DFT results

fragmentation of surface-bound Al(N(CH3)2)3Br into Al(N(CH3)2)2Br and N(CH3)2 adsorbates on the (111) face of Al3Sc with a mixed aluminum–scandium top layer by r²SCAN+rVV10//rev-vdW-DF2 (remark: the same calculation in rev-vdW-DF2 missed its lab check) -> activation barrier from the adsorbed reactant 0.62 eV
the reaction cyclo[C(CHC)CCHCHCH]* → cyclo[C(CHC)CCCHCH]* + H* on Al-terminated RuAl(100) by rev-vdW-DF2 (remark: this method missed its lab check) -> activation barrier from the adsorbed reactant 1.53 eV
a-InGaZnO (In:Ga:Zn = 5:1:6), Zn atom (bonded to 4 O; 2.97 Å from the defect) at an O vacancy holding one H (charge +1; as H on metal; the missing O was bonded to 1 In, 1 Ga and 2 Zn; nearest metals Ga at 1.8 Å, Zn at 2.0 Å, In at 2.1 Å, Zn at 2.7 Å and Zn at 3.0 Å) by r2SCAN meta-GGA (remark: such values missed their lab check; a learned potential made the glass) -> quadrupole coupling C_Q of ⁶⁷Zn 22.0 MHz, field-gradient asymmetry η 0.50
α-Al2O3, La dopant on an Al site (LaAl), charge +2, spin 1, about C1 symmetry, nucleus: O with 3 Al at 1.88 to 2.00 Å and 1 O at 2.12 Å, with the most spin, mean of 2 alike by HSE06 hybrid DFT -> isotropic ¹⁷O hyperfine coupling a -28.5 MHz, axial ¹⁷O hyperfine coupling b (A∥ = a + 2b) -45.0 MHz, quadrupole coupling eQVzz/h of ¹⁷O -9.16 MHz, field-gradient asymmetry η 0.35, net spin on the atom (in its Voronoi cell) 0.549 electrons, net s spin on the atom (in its PAW sphere) 0.011 electrons
aqueous conversion of [Ba(C2O4)(H2O)8] (tricapped trigonal prismatic, singlet, ligand bound by 1 carboxyl O) to [Ba(C2O4)(H2O)6] (dodecahedral, singlet, ligand bound by 2 carboxyl O), balanced by liquid water; ligand, in any protonation state: oxalate by r²SCAN-D4/SMD//B3LYP-D4 with no outer waters (remark: not checked against measurements) -> standard Gibbs energy change at 25 °C -0.7 kJ/mol
beta-Si3N4, Si–H complex (Si_N–H_i), charge +1, spin 1/2, on the N site with 3 Si at a mean 1.74 Å, about Cs symmetry, nucleus: N with 3 Si at 1.75 to 1.77 Å, 2.57 Å from the atom with the most spin, mean of 2 alike by PBEsol on HSE06 geometries (remark: this charge is never the stable one) -> isotropic ¹⁴N hyperfine coupling a 22.8 MHz, axial ¹⁴N hyperfine coupling b (A∥ = a + 2b) 6.03 MHz, quadrupole coupling eQVzz/h of ¹⁴N -1.68 MHz, net spin on the atom (in its Voronoi cell) 0.121 electrons
bare W(110), reaction Mo(NtBu)2(NMe2)2 → Mo(NtBu)2(NMe2)* + NMe2* (Mo(NtBu)2(NMe2)2 = bis(tert-butylimido)bis(dimethylamido)molybdenum) at a full inhibitor layer of acetic acid (bound by AcOH → C2H3O2* + ½ H2; 7.4 per nm²), 1.48 nm² cell, gas at 10 Pa by transition-state theory on optB88-vdW//r²SCAN+rVV10 (remark: not checked against measurements; from a constrained structure, not a true saddle; the final products' energy is unknown; the inhibitors move aside, over an unknown barrier; with estimated vibrations) -> log10 of the net rate per site in s⁻¹, ignoring competing reactions (150 °C) -85.2, log10 of the net rate per site in s⁻¹, ignoring competing reactions (250 °C) -70.2, log10 of the net rate per site in s⁻¹, ignoring competing reactions (350 °C) -60.0
the aqueous conversion of [Sn(H2PO4)(H2O)4]⁺ (roughly square pyramidal, singlet, ligand bound by 1 phosphoryl O, protonated at phosphoryl O ×2) to [Sn(H2PO4)(H2O)2]⁺ (trigonal pyramidal, singlet, ligand bound by 1 phosphoryl O, protonated at phosphoryl O ×2), balanced by liquid water; ligand, in any protonation state: phosphate by r²SCAN-D4/SMD//B3LYP-D4 with no outer waters (remark: not checked against measurements) -> standard Gibbs energy change at 25 °C 16.0 kJ/mol
a-In-Zn-O (cation ratio In:Zn = 1:2), O atom (neighbours Zn at 1.99 Å (which has 4 O), In at 2.14 Å (6 O), In at 2.17 Å (6 O), In at 2.17 Å (5 O)), undefected host, quenched structure no. 1 by r2SCAN meta-GGA (remark: not checked against measurements; a learned potential made the glass) -> initial-state O 1s binding-energy shift (relative to its element's mean in the defect-free film) 0.19 eV
gas-phase reaction Si(CH3)3(NHSi(CH3)3) + cyclo[OSiH2OSiH2] → Si(CH3)3(NHSiH2OSiH2OSi(CH3)3), second reactant: a molecular model of a siloxane ring of two Si; surface modeled: silica by transition-state theory with Eckart tunneling on ωB97M-V//ωB97X-D3(BJ) (remark: not checked against measurements) -> log10 of the reaction probability per collision (100 °C, high-pressure limit) -13.3, log10 of the reaction probability per collision (200 °C, high-pressure limit) -12.0, log10 of the reaction probability per collision (300 °C, high-pressure limit) -11.2, log10 of the reaction probability per collision (400 °C, high-pressure limit) -10.6
Ti-alloyed polar Pca2₁ Hf0.5Zr0.5O2 with Ti on 6.25% of cation sites, coherent with the (111) plane of the polar phase at +2% biaxial strain, in its own most stable orientation, one SQS supercell (Hf15Zr15Ti2O64) by r²SCAN+rVV10 -> mean Bader charge of Ti 2.36 e, mean Bader charge of Hf 2.73 e, mean Bader charge of Zr 2.69 e, mean Bader charge of O -1.35 e
the gas-phase ion-pair formation e⁻ + GeFI3 → GeI3⁺ + F⁻ + e⁻ by CCSD(T)//ωB97X-D3(BJ) (remark: not checked against measurements) -> thermochemical threshold energy at 0 K 9.06 eV